Simulation summary

bare non-crystalline InGaZnO₄, one impact of a neutral 25 eV Cl atom, θ = 0° from the surface normal, impact parameter b = 0.86 Å (O, depth 2.0 Å) and 1.02 Å (Zn, depth 2.0 Å), T_slab = 0 K, depth = 0 at the topmost host atom, negative above; r2SCAN molecular dynamics (remark: one trajectory, not a mean; a learned potential made the glass); gain in potential energy (at 32.7 fs): 6.73 eV; gain in potential energy (at 49.4 fs): 6.12 eV; gain in potential energy (at 101.9 fs): 13.83 eV; gain in potential energy (at 143.1 fs): 14.23 eV; gain in potential energy (at 185.1 fs): 14.54 eV; gain in potential energy (at 269.7 fs): 12.36 eV
Ge(111) with a single hydrogen atom chemisorbed on each first-layer germanium atom, etch step (*Ge)GeHF2 + HF(g) + H2O(g) → *GeH + GeHF3(g) + H2O(g) (HF breaking the last Ge-Ge back bond, with H2O as the proton's relay), in-plane cell area of 1.25 nm²; transition-state theory on r2SCAN+rVV10 (remark: this method missed its lab check on barriers; a lower path may exist); log10 of the rate constant of crossing the barrier in s⁻¹ (from the adsorbed state, 25 °C): -14.1; log10 of the rate constant of crossing the barrier in s⁻¹ (from the adsorbed state, 250 °C): -3.0; log10 of the rate constant of crossing the barrier in s⁻¹ (from the adsorbed state, 600 °C): 3.0
the reaction MoH2Cp2* → MoH2(cyclo[CCHCHCHCH])(Cp)* + H* on Si-terminated tetragonal MoSi2(112) precovered with 3.0 (Cp) per nm², 1.65 nm² cell; RPBE//rev-vdW-DF2 (remark: the search may have missed a lower arrangement of the layer); energy of the transition state relative to the gas-phase reactant: 2.91 eV
amorphous In-Zn-O with In:Zn = 2:1, O atom (bonded to 2 In and 2 Zn; 3.89 Å from the defect) at an O vacancy holding one H (charge +1; as H on metal; the missing O was bonded to 3 In and 1 Zn; nearest metals In at 2.1 Å, In at 2.2 Å, In at 2.5 Å, Zn at 2.7 Å and In at 3.6 Å); r²SCAN (remark: such values missed their lab check; a learned potential made the glass; includes a lasting rearrangement of the glass); quadrupole coupling C_Q of ¹⁷O: -1.05 MHz; field-gradient asymmetry η: 0.29